Computed values

Formula, Symmetry, Case, Method, Remark, EA [eV]
BiGaO3, #14, "(001) surface plane, 3.8 Å slab", r²SCAN+rVV10, -, 2.4
Hg2InRbTe4, #23, "(010) surface plane, 13.2 Å slab", r²SCAN, -, 3.7
GeSi5, #13, "(001) surface plane, 16.4 Å thick hydrogen-passivated film", SG4, doubtful: the cell's symmetry or starting geometry may have kept it from a lower structure, 4.0
Mo2S2SeTe, Cm, "sheet, 1 layer", LDA, doubtful, 4.3
MgPbS2, #12, "(100) surface plane, 5.6 Å slab", r²SCAN+rVV10, -, 2.8
SrSeO4, P21/c, "(001) surface, 6.9 Å film", r²SCAN, -, 3.3
NpCl3, P63/m, "(0001) surface, 10.5 Å film", HSEsol, -, 2.7
In2Po5, -, 2D sheet, HSE06, -, 3.5
ordered Sn0.2Ge0.8S0.8Te0.2, #160, "(11-20) surface plane, 3.9 Å slab", GGA-PBEsol, -, 3.9
CoAsS, Pca21, "(010) surface, 16.5 Å film", r²SCAN, -, 4.7
CsRbLa2O4, P-6m2, "(11-20) surface, 7.4 Å film", LDA, -, 1.2
RbAuS2, Cmcm, "(100) surface, 14.2 Å film", GGA-PBEsol, -, 3.9
MgCdZnSe3, P3m1, "(11-20) surface, 8.3 Å film", HISS, -, 3.6
ordered Ga0.8Al0.2P0.6Sb0.4, #8, "(010) surface plane, 4.0 Å slab", LDA, -, 3.9
CrGe2LiO6, #15, "(001) surface plane, 10.2 Å slab", BEEF-vdW, -, 5.4
CdHg2SeTe2, #36, "(010) surface plane, 11.7 Å slab", vdW-DF2, -, 4.9
B3N2P, #119, "(100) surface plane, 8.3 Å slab", r²SCAN, -, 4.3
eta-uranic oxide, -, "(100) surface plane, 7.8 Å slab", HISS, -, 4.1
Al2GeMgO6, #15, "(001) surface plane, 10.0 Å slab", HSE06, -, 3.8
Al2Cs2O7Sb2, #164, "(10-11) surface plane, 8.7 Å slab", HSE06, -, 2.0
Al2Mg2Se3Te2, #164, "2D sheet, 1L nanosheet", r²SCAN+D4, -, 2.9
In4AlN3P2, R3m, "(11-20) surface, 3.7 Å film", HISS+SOC, doubtful: this k-mesh is coarse for a metal, 3.3
Pd3Se4Tl2, #69, "(001) surface plane, 12.0 Å slab", HSEsol, -, 3.9
digallium trisulfide (Ga2S3), #8, "(010) surface plane, 7.3 Å slab", WC, "doubtful: the cells may differ in a second way, such as a distortion that only some of them made, so their differences needn't come from the stated change", 3.8